- quartz (O₂Si) [P3₂21], Ge_Si–Hᵢ center, total magnetization (μB): 0 for q = +1, 1 for q = 0: DFT-r2SCAN (remark: it has rearranged away from the named sites; one charge is never the lowest (negative U); one vibration describes it poorly; from an extrapolated curve; such values missed their lab check) Huang-Rhys parameter for charge state 0, from the relaxed geometry of charge state +1 110
- monoclinic HfO₂, Si_Hf–v_O center, O sublattice position coordinated by 3 Hf atoms, mean separation 2.08 Å, total spin magnetization 0 μB (charge state 0), 1 μB (charge state -1): DFT-r2SCAN (remark: one vibration describes it poorly; from an extrapolated curve; such values missed their lab check) Huang-Rhys parameter for charge state -1, from the relaxed geometry of charge state 0 49
- zinc-blende GaAs [F-43m], vacancy of As next to interstitial H, net spin 1 μB at charge -1 and 0 μB at charge -2: DFT-HSE06 (remark: one charge is never the lowest (negative U); the same atoms are lower as another defect; one vibration describes it poorly; such values missed their lab check) Huang-Rhys parameter for charge state -1, from the relaxed geometry of charge state -2 45, effective phonon frequency ħΩ for charge state -1 in the -1/-2 configuration coordinate diagram 9 meV, Huang-Rhys parameter for charge state -2, from the relaxed geometry of charge state -1 54, effective phonon frequency ħΩ for charge state -2 in the -1/-2 configuration coordinate diagram 12 meV, spectral width of the emission at T = 0 K (h⁺ capture, initial q = -2) 0.09 eV
- monoclinic Ga₂O₃, Li_Ga–v_O center, O site with 3 Ga neighbours at a mean 1.91 Å and Ga site with 6 O neighbours at a mean 2.00 Å, magnetic moment 1 μ_B at q = -1 and 0 μ_B at q = -2, metastable configuration at q = -2: HISS (remark: one charge is never the lowest (negative U); one vibration describes it poorly; such values missed their lab check) Huang-Rhys parameter for charge state -1, from the relaxed geometry of charge state -2 73, effective phonon frequency ħΩ for charge state -1 in the -1/-2 configuration coordinate diagram 27 meV, Huang-Rhys parameter for charge state -2, from the relaxed geometry of charge state -1 54, effective phonon frequency ħΩ for charge state -2 in the -1/-2 configuration coordinate diagram 24 meV